With r2SCAN, we obtain for γ-Ag3SI (remark: without LO-TO splitting) a highest zone-center phonon of 249 cm⁻¹.